HISS run on beta1-F6K2U, (10-10) surface, 5.7 Å thin film (remark: doubtful: it includes the strain energy of another functional's geometry) finished: γ_surf = 0.33 J m-2
MACE-MPA-0 (machine-learned potential) run on Sr2La3ScSn2O12 (R3) finished: C44 = 52.80 GPa, maximum phonon frequency at Γ (simulation cell) = 639.3 cm-1, ΔE_mix vs. R3 SrLa2SnO6 and R3 SrSc2SnO6 = -14.55 meV/atom, Poisson's ratio (Voigt–Reuss–Hill average) = 0.297, polycrystalline longitudinal elastic wave velocity v_l = 5.576 km s⁻¹, isotropic aggregate V_S = 2.996 km s⁻¹
r2SCAN run on Mg2HgZn2Se5 (I-4m2), (100) surface, 4.1 Å film finished: VBM depth below vacuum = 5.74 eV
v2-sregTM run on MgAg4Al2 (R-3m) finished: density of states within about 0.2 eV of the Fermi energy = 0.279 states/eV per atom
HSE06 run on SrAu5Zn, (100) film, about 11 Å thick, with Pt for the outermost Au finished: E_vac − E_F = 4.72 eV
MS2 run on perovskite CuF3Rb (#140) (remark: doubtful: it includes the strain energy of another functional's geometry) finished: formation energy = -1.98 eV/atom
HISS run on WPt6Ni (P4/mmm), Ir substituting for Pt (next to 8 Pt and 4 W), 1 in 24 finished: density of states within about 0.4 eV of the Fermi energy = 0.418 states/eV per atom, spin polarisation of the electronic states near the Fermi level = -17.25 %, cell spin magnetic moment = 5.943 μB, maximum local spin moment = 0.994 μB
HISS run on Fe4MgSn6 (#121) finished: magnetic moment = 0.93 μ_B/atom
SevenNet-l3i5+D3(BJ) (machine-learned potential) run on La2LuO9Y3 (#156), point defect V_{O}^× (site 6 of 9), 45-atom cell, μ_i = μ_i(pure element) finished: formation energy E_f = 6.74 eV
r2SCAN run on FePd8 (#139), (100) surface, 8.2 Å thin film finished: density of states within about 0.2 eV of the Fermi energy = 0.902 states/eV per atom, spin polarisation of the electronic states near the Fermi level = -50.82 %, maximum local spin moment = 3.633 μB
r2SCAN run on Ca5LaN4 (C2/m), (100) surface, 22.7 Å film finished: γ_surf = 0.61 J m-2
LDA run on SiTi5 (#155), (10-10) surface, 7.2 Å thin film finished: density of states within about 0.2 eV of the Fermi energy = 1.391 states/eV per atom
WC run on PdSe2 (Pa-3), In substituting for Pd, 1 in 8 (remark: doubtful) finished: ΔE_sub = 0.31 eV
r2SCAN run on Cu2Se4Si (#121), point defect Br_{Se}, 1 of 20 replaced finished: density of states within about 0.4 eV of the Fermi energy = 0.672 states/eV per atom
r2SCAN run on Ba3O7Sn2 (#139), point defect Cr_{Sn}, 1 of 4 replaced finished: a-axis lattice constant = 4.105 angstrom, cell length c = 21.41 angstrom, mean distance between the dopant and its 6 nearest neighbours = 1.968 angstrom, volume change per atom = -2.797 %
r2SCAN run on NbW4S5Se5, As substituting for Se (site 1 of 5) in a sheet, 1 in 10 finished: a-axis lattice constant = 3.283 angstrom, cell length b = 28.52 angstrom, thickness between the outermost atoms = 3.641 angstrom, mean distance between the dopant and its 3 nearest neighbours = 2.550 angstrom, relative variation of the area per atom = 0.025 %
PET-OMAD-S (machine-learned potential) run on AlInMgTe4 (#40) finished: B_0 = 29 GPa
LDA run on Tl2SiSe3 (P-1), neutral Se-on-Tl antisite (8-fold site), 36-atom cell (remark: doubtful) finished: cell spin magnetic moment = 1 μB, maximum local spin moment = 0.418 μB
PET-OMat-S+D3(BJ) (machine-learned potential) run on TeZn (#186), (10-10) surface, 7.4 Å thin film finished: γ_surf = 0.50 J m-2; vs lab value: TeZn (F-43m): surface energy 0.56 J/m² ((110) face, fracture energy, fracture experiments)
PBEsol run on DyNiSi2 (Cmcm) (remark: not the ground state) finished: density of states within about 0.2 eV of the Fermi energy = 1.894 states/eV per atom, spin polarisation of the electronic states near the Fermi level = -79.85 %, maximum local spin moment = 4.760 μB
OFR2 run on MgYAuCu (F-43m), Ag substituting for Au, 1 in 8 (remark: doubtful: it includes the strain energy of another functional's geometry) finished: ΔE_sub = 1.04 eV
HSE06 run on Fe2LaSi (#160) finished: theoretical electronic band gap = 0.00 eV
HSE06 run on AuCu2Y3 (#123) finished: density of states within about 0.4 eV of the Fermi energy = 0.520 states/eV per atom
r2SCAN run on BaCuO7P2 (#2), point defect V_{O}^× (site 2 of 7), 44-atom cell, μ_i = μ_i(pure element) finished: formation energy E_f = 4.57 eV
r2SCAN run on AlAu5Mg (#123), point defect Au_{Mg}^×, 28-site supercell finished: density of states within about 0.4 eV of the Fermi energy = 0.290 states/eV per atom
r2SCAN run on V2W3C2N3 (P3m1), Sb substituting for W (site 3 of 3), 1 in 12 finished: a-axis lattice constant = 2.860 angstrom, cell length c = 13.86 angstrom, mean distance between the dopant and its 6 nearest neighbours = 2.292 angstrom, volume change per atom = 1.405 %
HSE06 run on AgAs2La2O (#12) finished: a-axis lattice constant = 15.39 angstrom, cell length b = 4.386 angstrom, cell length c = 11.04 angstrom, crystal density = 6.822 g cm⁻³, mean nearest-neighbour distance = 2.480 angstrom, cell angle beta (conventional cell) = 133.9 degrees
r2SCAN run on CsRbCd2P2 (C2/m) finished: directional harmonic mean hole mass ⟨1/m_h*⟩⁻¹ = 0.133 m_0
PET-OMat-S (machine-learned potential) run on GeSi7 (#166), point defect Sb_{Si} (next to 6 Si), 1 of 28 replaced finished: ΔE_sub = 0.44 eV
PBEsol+DMFT run on MnPt9Sc2 (#123), point defect H_{i}^×, 24-site supercell finished: max. long-lived d moment (PM state) = 3.969 μB, maximum instantaneous local moment of a d shell = 4.064 μB
LDA run on Rh5Sn (#65), (010) surface, 17.4 Å thin film finished: E_vac − E_F = 5.09 eV
PBEsol run on Ti3MoCo2 (Cmmm) finished: formation energy = -0.33 eV/atom